crystal, space group, system, theory, remark, result
InGaZnO4, "P2/m, #10", "complex formed by a missing Zn atom and Hf substituting for In (VZn–HfIn), Ga and Zn ordered in rows, charge -1, on the In site with 6 O at 2.17 to 2.23 Å, atom: O with 2 Ga at 1.83 Å and 1 Zn at 2.13 Å, 2.1 Å from the defect", r2SCAN ΔSCF, such values missed their lab check, O 1s core-level shift relative to the same site in the perfect crystal -1.16 eV; O 1s core-level shift with respect to the site-averaged pristine bulk value -0.90 eV; initial-state O 1s binding-energy shift with respect to the corresponding site in the pristine crystal -1.23 eV; final-state contribution to the O 1s core-level shift relative to the same site in the perfect crystal 0.07 eV
α-quartz SiO2, -, "complex formed by a missing O atom and Zr substituting for Si (VO–ZrSi), charge 0, atom: O with 1 Si at 1.61 Å and 1 Zr at 1.92 Å, 1.9 Å from the defect", r2SCAN ΔSCF, such values missed their lab check, O 1s core-level binding energy shift from the defect-free crystal -0.89 eV; initial-state O 1s binding-energy shift with respect to the pristine crystal -0.15 eV; final-state term of the O 1s CLS (referenced to the defect-free bulk) -0.74 eV